| crystal | system | method | ¹³C hyperfine A-tensor eigenvalue closest to zero [MHz] | middle principal component of the carbon-13 HFC tensor (ordered by magnitude) [MHz] | A(¹³C) principal value (largest in magnitude) [MHz] | core contribution to A$_{iso}$(¹³C) [MHz] |
|---|---|---|---|---|---|---|
| cubic diamond (carbon) | substitutional As neighboring substitutional Be, charge 0, spin 1/2, about C3v symmetry, nucleus: C with 4 C at 1.53 to 1.54 Å, 4.91 Å from the atom with the most spin, mean of 3 alike | HSE06 | 11.6 | 11.8 | 18.3 | -1.82 |